First-principles data

Ti2Ni (Fd-3m), temperature: 300 | Boltzmann equation in PET-OMat, on a structure that the potential relaxed and DFT didn't | MLIP-predicted mean relative line width of the phonon modes at 300 K from the Peierls-Boltzmann equation 3.00 % | wave-like tunneling fraction of κL at 300 K from the Boltzmann transport equation with a machine learning potential 24.00 % | 4-phonon scattering normalised by total scattering for heat-transporting modes at 300 K (phonon Boltzmann equation, MLFF) 13.0 % | mean free path above which phonons carry half of the heat at 300 K (Boltzmann transport, machine-learned potential) 10.2 nm